{"compound": "BaCuO2 (barium cuprate)", "space_group": "P42/mmc", "method": "r2SCAN+U", "α_V/3 (r2SCAN+U, full QHA, 300 K) [10⁻⁶/K]": 12.3, "r²SCAN+U fraction of the positive part of CTE(300 K) compensated by modes with γ_i < 0 [%]": 0.00, "lowest eigenvalue α_min of the thermal expansion tensor (r2SCAN+U, T = 300 K) [10⁻⁶/K]": 11.1, "maximum directional thermal expansion coefficient at 300 K (r2SCAN+U) [10⁻⁶/K]": 11.9}
{"compound": "Ca8PbCu7F32", "space_group": "Cmmm", "method": "r2SCAN+U", "α_V/3 (r2SCAN+U, full QHA, 300 K) [10⁻⁶/K]": 18.1, "r²SCAN+U fraction of the positive part of CTE(300 K) compensated by modes with γ_i < 0 [%]": 2}